First-principles data

compound, space group, method, remark, result
Ca3MgGa2, P4/mmm, r2SCAN, "metallic, and in good metals electrons carry most of the heat", B/G 1.56; compressional wave velocity 4.65 km s⁻¹; shear wave velocity 2.74 km s⁻¹; mean acoustic wave velocity 3.03 km s⁻¹; ΘD 303 K; minimum lattice thermal conductivity 0.64 W/(m·K)
Li4MnGeO6, C2, r2SCAN+U, -, separation of the two highest valence bands in the VBM spin channel 0.12 eV
Ba2Zn7In, P-4m2, r2SCAN, -, calculated band gap 0.00 eV
NbAlB4, Immm, r2SCAN, "metallic, and in good metals electrons carry most of the heat", B/G 1.36; compressional wave velocity 9.71 km s⁻¹; shear wave velocity 5.92 km s⁻¹; mean acoustic wave velocity 6.54 km s⁻¹; ΘD 939 K; minimum lattice thermal conductivity 2.8 W/(m·K)